DFT results

According to HSE06 (relaxed in HSE06), an O vacancy holding two H in amorphous In-Ga-Zn oxide (In:Ga:Zn = 2:1:2) (Fermi level at the conduction band minimum, against ½O2 and ½H2) (remark: a learned potential made the glass; not checked against measurements) has a std. dev. of formation energy over sites, q = 0 of 0.33 eV. At the HSE06 (relaxed in HSE06) level, hydrogen–vacancy complex (one H in V_O) in low-density amorphous InGaZnO4 with ρ = 5.53 g/cm³ (E_F = E_CBM, μ referenced to ½O2 and ½H2) (remark: a learned potential made the glass; not checked against measurements) shows a std. dev. of formation energy over sites, q = +1 of 0.39 eV. At the HSE06 level, the V_O+H complex in a-InZnO with In:Zn = 1:2 (E_F = E_CBM, μ referenced to ½O2 and ½H2) (remark: a learned potential made the glass; not checked against measurements; some of its traps are shallow in r2SCAN, and may ionise in a larger cell) shows a std. dev. of formation energy over sites, q = -1 of 0.50 eV. At the HSE06 level, interstitial H in amorphous In-Zn oxide (In:Zn = 2:1) (Fermi level at the conduction band minimum, against ½H2) (remark: a learned potential made the glass; not checked against measurements; some of its traps are shallow in r2SCAN, and may ionise in a larger cell) shows a std. dev. of formation energy over sites, q = -1 of 0.56 eV and a width (standard deviation) of the distribution of formation energies over sites for charge -1 (hydride centers only at -1) of 0.39 eV. At the HSE06 level, the nitrogen-on-oxygen substitutional defect in amorphous indium-gallium-zinc oxide (In:Ga:Zn molar ratio of 1:4:1) (E_F = E_CBM, μ referenced to ½N2 and ½O2) (remark: a learned potential made the glass; not checked against measurements, and a related check on crystals missed) shows a std. dev. of formation energy over sites, q = +1 of 0.42 eV and a std. dev. of formation energy over sites, q = -1 of 0.31 eV. According to DD-PBE0, chlorine substituting for oxygen in amorphous gallium zinc oxide with Ga:Zn = 1:5 (E_F = E_CBM, μ referenced to ½Cl2 and ½O2) (remark: a learned potential made the glass; not checked against measurements; some of its traps are shallow in r2SCAN, and may ionise in a larger cell) has a std. dev. of formation energy over sites, q = -1 of 0.60 eV. At the HISS level, the fluorine-on-oxygen substitutional defect in amorphous indium-gallium-zinc oxide (In:Ga:Zn molar ratio of 5:1:3) (E_F = E_CBM, μ referenced to ½F2 and ½O2) (remark: a learned potential made the glass; not checked against measurements; some sites trap no further electrons; some of its traps are shallow in r2SCAN, and may ionise in a larger cell) shows a std. dev. of formation energy over sites, q = -1 of 0.70 eV. At the DD-PBE0 level, the nitrogen-on-oxygen substitutional defect in amorphous indium-gallium-zinc oxide (In:Ga:Zn molar ratio of 5:1:6) (E_F = E_CBM, μ referenced to ½N2 and ½O2) (remark: a learned potential made the glass; not checked against measurements, and a related check on crystals missed; a single hole may be bound too weakly) shows a std. dev. of formation energy over sites, q = 0 of 0.23 eV. According to HSE06, an O vacancy holding one H in amorphous In-Ga-Zn oxide (In:Ga:Zn = 2:3:1) (Fermi level at the conduction band minimum, against ½O2 and ½H2) (remark: a learned potential made the glass; not checked against measurements) has a std. dev. of formation energy over sites, q = +1 of 0.45 eV. At the DD-PBE0 level, interstitial H in amorphous In-Ga-Zn-O with an In:Ga:Zn atomic ratio of 2:1:3 (E_F − E_CBM = 0, Δμ = 0 with respect to ½H2) (remark: a learned potential made the glass; not checked against measurements; some of its traps are shallow in r2SCAN, and may ionise in a larger cell) shows a std. dev. of formation energy over sites, q = -1 of 0.42 eV. At the HSE06 level, H_i in a-Ga-Zn-O (Ga:Zn = 2:1) (E_F − E_CBM = 0, Δμ = 0 with respect to ½H2) (remark: a learned potential made the glass; not checked against measurements) shows a std. dev. of formation energy over sites, q = +1 of 0.24 eV, a std. dev. of formation energy over sites, q = -1 of 0.39 eV and a width (standard deviation) of the distribution of formation energies over sites for charge -1 (hydride centers only at -1) of 0.36 eV. At the r²SCAN level, amorphous Ga2O3 with an O vacancy (E_F − E_CBM = 0, Δμ = 0 with respect to ½O2) (remark: a learned potential made the glass; not checked against measurements) shows a std. dev. of formation energy over sites, q = +2 of 0.75 eV and a std. dev. of formation energy over sites, q = 0 of 0.37 eV.